Computed values

Formula, Symmetry, System, Method, Result
tetragonal intermetallic Sc₄RhIn, "P4/mmm, #123", -, PBEsol, polycrystalline shear wave velocity 2.218 km s⁻¹; ΘD (elastic) 270.1 K
Zr2PdAl3, R-3m, -, MACE-MPA-0 (machine-learned potential), atomic volume 17.4 Å³/atom
cubic barium hexafluorostannate (BaSnF₆), "Fm-3m, #225", ε_biax = +1.6% in the (001) plane, r2SCAN, volumetric mass density 3.148 g/cm3; average nearest-neighbor distance ⟨dNN⟩ 2.053 Å; minimum first-shell coordination distance d_min of Ba 2.574 Å; maximum distance from Ba to its first-shell neighbors 2.651 Å; perpendicular strain ε⊥ along the (001) normal -0.265 %
hexagonal intermetallic YPd₂Al, "P6₃/mmc, #194", external pressure of 12 GPa, r2SCAN+SOC, N(E) within ~0.2 eV of EF 0.515 states/eV per atom